First-principles data

ωB97M-V/SMD//B3LYP-D4 predicts that the aqueous oxidation of the Si-H bond of SiH(NH2)2-H (a cluster model of hydrogen-rich nitride or polysilazane) by HO2⁻ (1 M etchant, +3 explicit H2O, multi-step oxidation) (remark: this method missed its lab check; probably too high, as this functional overestimates saddles with a long O-O bond) has an electronic energy of the fourth transition state relative to the separated reactants (H-O forms, Si-H breaks, O-O breaks and H transfer) of -11.8 kJ/mol.
PW6B95-D3(BJ)//ωB97X-D3(BJ) predicts that the formation of Cu(CH3N(CH3)CH2CH(CH2)O)(dmap) and H2 from Cu(dmap)2 and atomic hydrogen by gas-phase abstraction (dmap: 1-dimethylamino-2-propoxide) (remark: the same calculation in ωB97M-V missed its lab check on transition metals' reaction enthalpies; a species has a lower, rearranged form) has a reaction enthalpy at 298 K of -21.7 kJ/mol.
PBEsol on r2SCAN geometries predicts that a single interstitial Ba atom in a-Si2N2O (charge state q = 0, lowest-energy site per supercell, averaged over supercells) (remark: not checked against measurements; a learned potential made the glass; the guest binds to a flaw of the glass in some cells) has a solution energy (against bulk Ba) of -2.02 eV and a solution energy (against a free Ba atom) of -4.14 eV.
optB86b-vdW on r2SCAN geometries gives Na_i diffusion in tantalum mononitride (TaN) [P-6m2, #187] (remark: not checked against measurements) a migration barrier (along [001]) of 2.92 eV, a migration barrier (in all three dimensions) of 3.08 eV and a solution energy at the highest saddle (against bulk Na) of 13.73 eV.